Calculated properties

r2SCAN predicts that Ba₂ZnF₆ [P3̄m1, no. 164] has a lowest optical phonon frequency at Γ (imaginary shown as negative) of -29.44 cm⁻¹, a direction-averaged optical dielectric constant of 2.574, a long-wavelength refractive index n_∞ averaged over polarisation directions of 1.604 and a birefringence (n_e − n_o) of -0.002.
TM gives MoPt2-type VNi₂ a density of states N(E) averaged over approximately E_F ± 0.2 eV of 0.840 states/eV per atom, a Fermi-surface average of v_F of 3.529 10⁵ m/s, a free-carrier plasma energy averaged over all directions of 5.360 eV and a ρ × λ (directional average) of 6.801 10⁻¹⁶ Ω m².